Calculated properties

When the (010) facet of Mg2LaPt (Cmcm) (10.3 Å thick layer) is calculated with HSE06, the electronic density of states near the Fermi level (within about 0.2 eV) is 0.507 states/eV per atom. When Zr3SiN (Cmcm) is calculated with HSE06, the electronic density of states near the Fermi level (within about 0.2 eV) is 0.365 states/eV per atom. When the (110) surface of TiNiCuAl (F-43m) (6.2 Å film) is calculated with r2SCAN+rVV10, the electronic density of states near the Fermi level (within about 0.2 eV) is 0.731 states/eV per atom. When the (100) facet of ZrCo2As2 (P4/nmm) (5.9 Å thick layer) is calculated with r²SCAN, the electronic density of states near the Fermi level (within about 0.2 eV) is 0.606 states/eV per atom, the spin polarization near E_F is -26.76 % and the maximum atom-resolved spin moment is 1.201 μB. We ran vdW-DF3-opt1 on the (10-10) facet of LaCu3Ge2 (P63/mmc) (10.6 Å thick layer) and found that its electronic density of states near the Fermi level (within about 0.2 eV) is 0.554 states/eV per atom. We ran HSE06 on the (110) facet of MnCo5 (P4/mmm) (6.9 Å thick layer) (remark: doubtful) and found that its electronic density of states near the Fermi level (within about 0.2 eV) is 0.198 states/eV per atom. We ran HSE06 on Mn5Ir (P-62m) and found that its electronic density of states near the Fermi level (within about 0.2 eV) is 0.793 states/eV per atom. When ScTiNi (P-62m) is calculated with HSE06, the electronic density of states near the Fermi level (within about 0.2 eV) is 0.441 states/eV per atom.